DFT results

formula & case & method & remark & transition-state energy (relative to the separated reactants) [eV] \\
\hline
amorphous HfO$_{2}$ with 6.7 × 10¹⁴ F atoms/cm² & reaction Mo(CO)6 → Mo(CO)5* + CO, A = 1.19 nm² per cell & ωB97M-V//r2SCAN+rVV10 & r2SCAN+rVV10 missed its lab check on barriers; one patch of a glass that a learned potential made; the slab has a lower form & 0.53 \\